{"formula": "CHf2N2Zr", "sg": "Imm2", "case": "+2% biaxial strain in the (001) plane", "xc": "PET-OMAD-S (machine-learned potential)", "strain energy [meV/atom]": 14.02, "average in-plane stress (tensile positive) [GPa]": 9.330}
{"formula": "27R-CSi", "sg": "R3m", "case": "+2.4% uniaxial strain along [1-100]", "xc": "CHGNet 0.3.0 (machine-learned potential)", "strain energy [meV/atom]": 3.048, "uniaxial stress (+ tensile, − compressive) [GPa]": 4.308}
{"formula": "ZnO", "sg": "F-43m", "case": "+3% uniaxial strain along [111]", "xc": "DFT-PBEsol", "strain energy [meV/atom]": 5.488, "uniaxial stress (+ tensile, − compressive) [GPa]": 5.272}
{"formula": "IrSe2", "sg": "P-3m1", "case": "+2.4% biaxial strain in the (0001) plane", "xc": "SCAN", "remark": "doubtful: it includes the strain energy of another functional's geometry", "strain energy [meV/atom]": 16.41}
{"formula": "ordered Zr0.5Ti0.5S2", "sg": "I-4m2", "case": "-1% biaxial strain in the (110) plane", "xc": "PET-OMat-S (machine-learned potential)", "strain energy [meV/atom]": 0.965, "average in-plane stress (tensile positive) [GPa]": -0.678}
{"formula": "WMo2Si6", "sg": "C222", "case": "-1.6% uniaxial strain along [001]", "xc": "DFT-PBEsol", "strain energy [meV/atom]": 4.251, "uniaxial stress (+ tensile, − compressive) [GPa]": -6.393}
{"formula": "Ni8GeSi7", "sg": "Cm", "case": "-0.8% biaxial strain in the (001) plane", "xc": "DFT (r2SCAN)", "remark": "doubtful", "strain energy [meV/atom]": 1.339}
{"formula": "MoS2", "case": "two-dimensional crystal, +2% uniaxial strain along a shortest lattice vector, other dimensions held", "xc": "GFN1-xTB (tight binding)", "strain energy [meV/atom]": 3.165, "uniaxial stress (tension positive) [N/m]": 1.589}
{"formula": "C", "case": "sheet, +3% biaxial strain in its plane", "xc": "LCBOP (force field)", "strain energy [meV/atom]": 52.86, "mean normal membrane stress (tension positive) [N/m]": 9.856}
{"formula": "N7Ti6Zr", "sg": "R-3m", "case": "+0.75% uniaxial strain along [1-100]", "xc": "PET-OMAD-S (machine-learned potential)", "strain energy [meV/atom]": 0.633, "uniaxial stress (+ tensile, − compressive) [GPa]": 2.723}
{"formula": "Ag2Al3Ni", "sg": "P4/mmm", "case": "+0.75% biaxial strain in the (001) plane", "xc": "PET-OMat-S (machine-learned potential)", "strain energy [meV/atom]": 0.471, "average in-plane stress (tensile positive) [GPa]": 0.651}
{"formula": "t-O2Zr", "case": "+1.2% uniaxial strain along [110]", "xc": "DFT-PBEsol", "strain energy [meV/atom]": 1.968, "uniaxial stress (+ tensile, − compressive) [GPa]": 5.033}